DFT results

HfSn5O6 (P-6)
functional: LAK
calculated energy gap: 0.00 eV

trigonal ZnMnPI (#156)
functional: DFT-PBE
remark: not the ground state
ΔE_f: -0.08 eV atom⁻¹

rhombohedral SnIn3Au2 (#160)
functional: PET-OMAD-S (machine-learned potential)
arithmetic mean of the Voigt and Reuss shear moduli: 12.12 GPa
VRH Young's modulus: 34.31 GPa
elastic stiffness c11: 83.55 GPa
elastic stiffness c12: 59.60 GPa
elastic stiffness c13: 59.76 GPa
elastic stiffness c33: 83.70 GPa

tetragonal Pd2RuCo2Si5 (#99)
functional: WC
DOS near E_F (about ±0.2 eV): 0.524 states/eV per atom

orthorhombic InBPAs (#46)
functional: LAK
remark: doubtful: it includes the strain energy of another functional's geometry
relative energy vs. Pm ordering: -0.675 meV atom⁻¹

trigonal B2AlAsSb2 (#156)
functional: DFT (LDA)
hole effective mass (harmonic mean over directions): 0.241 mₑ

TiMnCl6, nanosheet, +1.2% biaxial strain in its plane
functional: PBE+D2
ionisation energy: 6.30 eV

orthorhombic AlB2N3 (#42)
functional: r2SCAN+rVV10
remark: doubtful: it includes the strain energy of another functional's geometry
ΔE_f: -1.09 eV atom⁻¹